Computed values

## Si2CGe in Pm, neutral Si vacancy (site 8 of 8), 32-atom cell
HSE12s results
density of states within about 0.4 eV of the Fermi level: 0.122 states/eV per atom

## tetragonal Pd2 Ti1 in I4/mmm, no. 139, W on the Pd site, sublattice concentration 1/18
HSE12 results
density of states within about 0.4 eV of the Fermi level: 0.415 states/eV per atom

## orthorhombic Au1 Ba2 Pd4 Sn3 in C222, no. 21, Sb on the Sn site (5-fold site), sublattice concentration 1/9
vdW-DF2 results
density of states within about 0.4 eV of the Fermi level: 0.521 states/eV per atom

## orthorhombic In1 Nb12 Pd3 in Pmmm, no. 47
DFT (r2SCAN) results
density of states within about 0.4 eV of the Fermi level: 1.036 states/eV per atom

## trigonal palladium silicide in P31m, no. 157, Rh on the Pd site (4-fold site), sublattice concentration 1/18
AM05 results
density of states within about 0.4 eV of the Fermi level: 0.274 states/eV per atom

## Ti7GaN2 in Fm-3m
DFT (r2SCAN) results
remark: doubtful: the average over energy may be far from the value at the Fermi level itself, and can even change the other way
density of states within about 0.4 eV of the Fermi level: 0.830 states/eV per atom

## orthorhombic Cu3 Ni1 Ru2 W2 in Fmmm, no. 69
hybrid DFT (HSE06) results
density of states within about 0.4 eV of the Fermi level: 0.507 states/eV per atom
shear modulus (Hill average): 60.67 GPa
Young's modulus (Hill average): 168.1 GPa
Poisson's ratio (Hill average): 0.385
longitudinal speed of sound in a polycrystal: 4.990 km/s
transverse speed of sound in a polycrystal: 2.155 km/s

## α-iron(II) molybdate, Bi on the Fe site (site 1 of 2), sublattice concentration 1/4
hybrid DFT (HSE06) results
density of states within about 0.4 eV of the Fermi level: 0.005 states/eV per atom
net spin moment of the cell: 11 μB
largest spin moment on one atom: 3.616 μB

## orthorhombic Ga2 La1 Pd1 Pt1 in Cmme, no. 67
DFT (r2SCAN) results
density of states within about 0.4 eV of the Fermi level: 0.562 states/eV per atom

## trigonal Mo1 Nb2 Se2 Te4 in P3m1, no. 156, P on the Se site (site 2 of 2), 25% P doping
hybrid DFT (HSE06) results
density of states within about 0.4 eV of the Fermi level: 0.450 states/eV per atom

## Cu3SbSe4 in I-42m, Ga substituting for Sb, 1 in 4
HSE12 results
density of states within about 0.4 eV of the Fermi level: 0.239 states/eV per atom

## cubic Mo7 Ni1 in Im-3m, no. 229, neutral Mo monovacancy (next to 8 Mo), periodic cell with 32 atoms
DFT (LDA) results
remark: doubtful: the average over energy may be far from the value at the Fermi level itself, and can even change the other way
density of states within about 0.4 eV of the Fermi level: 0.971 states/eV per atom

## Zr5Ge3N in P63/mcm, Hf substituting for Zr (8-fold site), 3.33% Hf
MS0 results
density of states within about 0.4 eV of the Fermi level: 0.424 states/eV per atom

## trigonal Ca3 Sr1 Zn8 in P3m1, no. 156
HSE03 results
density of states within about 0.4 eV of the Fermi level: 0.403 states/eV per atom

## delafossite YbAgO2, neutral Yb monovacancy, periodic cell with 28 atoms
hybrid DFT (HSE06) results
density of states within about 0.4 eV of the Fermi level: 0.617 states/eV per atom

## NbPt3Ni8 in P3m1, neutral Ni vacancy (site 1 of 4), 36-atom cell
DFT (r2SCAN) results
density of states within about 0.4 eV of the Fermi level: 1.018 states/eV per atom
spin polarisation near the Fermi level: -46.91 %
net spin moment of the cell: 13.2 μB
largest spin moment on one atom: 0.806 μB

## Pt4AuZn10 in C2/m
SG4 results
density of states within about 0.4 eV of the Fermi level: 0.319 states/eV per atom

## ScPtNiSn in F-43m, Zr substituting for Sc, 1 in 8
HSE12s results
density of states within about 0.4 eV of the Fermi level: 0.374 states/eV per atom

## Ta4C2SiGe in P-6m2, neutral Ge-on-Si antisite, 32-atom cell
DFT (PBEsol) results
density of states within about 0.4 eV of the Fermi level: 0.345 states/eV per atom

## tetragonal Mg5 Pd1 in P4/mmm, no. 123
HSEsol results
density of states within about 0.4 eV of the Fermi level: 0.304 states/eV per atom

## Ta6CN5 in Amm2
DFT (PBEsol) results
density of states within about 0.4 eV of the Fermi level: 0.126 states/eV per atom
energy of mixing from TaN and TaC in the P-62m structure: -51.34 meV/atom

## tetragonal Al1 Y2 Zn1 in P4/mmm, no. 123, neutral Y antisite on the Al site, periodic cell with 32 atoms
DFT (PBEsol) results
density of states within about 0.4 eV of the Fermi level: 0.867 states/eV per atom

## tetragonal Al4 Cu4 La3 in I-42m, no. 121, Zn on the Cu site, sublattice concentration 1/12
DFT (r2SCAN) results
density of states within about 0.4 eV of the Fermi level: 0.498 states/eV per atom

## orthorhombic Ga1 La2 Si3 in Fmmm, no. 69
HISS+SOC results
density of states within about 0.4 eV of the Fermi level: 0.480 states/eV per atom

## FeIr6Pt in P4/mmm, neutral Ir vacancy (next to 8 Ir and 4 Pt), 32-atom cell
DFT (r2SCAN) results
density of states within about 0.4 eV of the Fermi level: 1.002 states/eV per atom
spin polarisation near the Fermi level: 9.88 %
net spin moment of the cell: 12.83 μB
largest spin moment on one atom: 3.233 μB

## tetragonal B2 Cr2 Ni1 in P4/mbm, no. 127, neutral B antisite on the Ni site, periodic cell with 40 atoms
DFT (LDA) results
density of states within about 0.4 eV of the Fermi level: 0.734 states/eV per atom

## cubic Cu1 Ni4 Ta1 in F-43m, no. 216, Fe on the Ni site, sublattice concentration 1/16
r2SCAN+rVV10 results
density of states within about 0.4 eV of the Fermi level: 0.680 states/eV per atom
spin polarisation near the Fermi level: -9.18 %
net spin moment of the cell: 4.13 μB
largest spin moment on one atom: 2.738 μB

## trigonal Au4 In3 Sn3 in P3m1, no. 156, Pt on the Au site (site 4 of 4), 25% Pt doping
DFT (r2SCAN) results
density of states within about 0.4 eV of the Fermi level: 0.331 states/eV per atom

## hexagonal molybdenum phosphide, F on the P site, 12.5% F doping
TM results
density of states within about 0.4 eV of the Fermi level: 0.450 states/eV per atom

## tetragonal Cu1 Ge1 Sr1 in P4/nmm, no. 129, Ni on the Cu site, sublattice concentration 1/8
hybrid DFT (HSE06) results
density of states within about 0.4 eV of the Fermi level: 0.435 states/eV per atom

## trigonal Al6 La2 Zn3 in P31m, no. 157, Lu on the La site, sublattice concentration 1/6
DFT (PBEsol) results
density of states within about 0.4 eV of the Fermi level: 0.295 states/eV per atom

## cubic BaMoO3, Te on the Mo site, 12.5% Te doping
rev-vdW-DF2 results
remark: doubtful: the cell's symmetry or starting geometry may have kept it from a lower structure
density of states within about 0.4 eV of the Fermi level: 0.377 states/eV per atom